DFT results

Task: estimate the PBEsol result for Si: the Si(001) surface with 2 Ge, 1 Si and 2 H added, structure 04d966.
Answer: energy from the start -1.77 eV